Computed values

monoclinic Er2 Ga1 Te1 in C2/m (temperature: 300) was studied in DFT (r2SCAN) (remark: without scattering by electrons; metallic, and in good metals electrons carry most of the heat; the lattice part leaves out scattering by electrons, so may be too high), where its highest principal lattice thermal conductivity (LTC) at 300 K from an r2SCAN phonon BTE calculation equals 1.76 W/(m K), its average lattice thermal conductivity κ_L at 300 K without isotope scattering (Boltzmann transport equation, r2SCAN) equals 1.41 W/(m K), its phononic thermal conductivity κ_ph parallel to the crystallographic a axis at 300 K from the BTE at the r2SCAN level equals 1.58 W/(m K), its lattice contribution to the thermal conductivity along b at 300 K (Boltzmann transport, r2SCAN meta-GGA) equals 1.04 W/(m K) and its r2SCAN BTE lattice thermal conductivity along c at 300 K equals 1.64 W/(m K). monoclinic Br3 Nd1 Y1 in C2/m was studied in r2SCAN+rVV10, where its highest principal lattice thermal conductivity (LTC) at 300 K from an r2SCAN phonon BTE calculation equals 4.08 W/(m K). tetragonal ordered Hg0.2Cd0.8Te in I-4 (temperature: 300) was studied in r2SCAN+rVV10, where its highest principal lattice thermal conductivity (LTC) at 300 K from an r2SCAN phonon BTE calculation equals 1.49 W/(m K), its average lattice thermal conductivity κ_L at 300 K without isotope scattering (Boltzmann transport equation, r2SCAN) equals 1.42 W/(m K), its r2SCAN BTE 4ph share of heat-carrying phonon scattering at T = 300 K equals 30.0 %, its Λ_50 at 300 K (phonon BTE, r2SCAN) equals 94.5 nm, its phononic thermal conductivity κ_ph parallel to the crystallographic a axis at 300 K from the BTE at the r2SCAN level equals 1.49 W/(m K) and its lattice contribution to the thermal conductivity along b at 300 K (Boltzmann transport, r2SCAN meta-GGA) equals 1.49 W/(m K). Within DFT (r2SCAN), trigonal Al4 Ga2 O9 in P-3c1 is found to have a highest principal lattice thermal conductivity (LTC) at 300 K from an r2SCAN phonon BTE calculation of 17.66 W/(m K). orthorhombic GdInO3 (temperature: 300) was studied in DFT (r2SCAN) (remark: without scattering by spins), where its highest principal lattice thermal conductivity (LTC) at 300 K from an r2SCAN phonon BTE calculation equals 1.89 W/(m K), its average lattice thermal conductivity κ_L at 300 K without isotope scattering (Boltzmann transport equation, r2SCAN) equals 1.76 W/(m K), its phononic thermal conductivity κ_ph parallel to the crystallographic a axis at 300 K from the BTE at the r2SCAN level equals 1.89 W/(m K), its lattice contribution to the thermal conductivity along b at 300 K (Boltzmann transport, r2SCAN meta-GGA) equals 1.74 W/(m K) and its r2SCAN BTE lattice thermal conductivity along c at 300 K equals 1.62 W/(m K). Within DFT (r2SCAN), tetragonal Be1 S5 Zn4 in I-4 (temperature: 300) is found to have a highest principal lattice thermal conductivity (LTC) at 300 K from an r2SCAN phonon BTE calculation of 18.28 W/(m K), an average lattice thermal conductivity κ_L at 300 K without isotope scattering (Boltzmann transport equation, r2SCAN) of 18.87 W/(m K), a r2SCAN BTE 4ph share of heat-carrying phonon scattering at T = 300 K of 8.7 %, a Λ_50 at 300 K (phonon BTE, r2SCAN) of 338.0 nm, a phononic thermal conductivity κ_ph parallel to the crystallographic a axis at 300 K from the BTE at the r2SCAN level of 18.28 W/(m K) and a lattice contribution to the thermal conductivity along b at 300 K (Boltzmann transport, r2SCAN meta-GGA) of 18.28 W/(m K). Within DFT (r2SCAN), orthorhombic Al4 As4 Cd1 S1 in Imm2 (temperature: 300) is found to have a highest principal lattice thermal conductivity (LTC) at 300 K from an r2SCAN phonon BTE calculation of 19.99 W/(m K), an average lattice thermal conductivity κ_L at 300 K without isotope scattering (Boltzmann transport equation, r2SCAN) of 14.78 W/(m K), a r2SCAN BTE 4ph share of heat-carrying phonon scattering at T = 300 K of 12.1 %, a Λ_50 at 300 K (phonon BTE, r2SCAN) of 184.2 nm, a phononic thermal conductivity κ_ph parallel to the crystallographic a axis at 300 K from the BTE at the r2SCAN level of 19.99 W/(m K) and a lattice contribution to the thermal conductivity along b at 300 K (Boltzmann transport, r2SCAN meta-GGA) of 9.88 W/(m K). monoclinic Al1 O5 Sr1 Ta1 in C2/c was studied in DFT (r2SCAN), where its highest principal lattice thermal conductivity (LTC) at 300 K from an r2SCAN phonon BTE calculation equals 5.85 W/(m K).